[AM05] GeSi2 in No. 164: mean electron mass = 0.28 m_e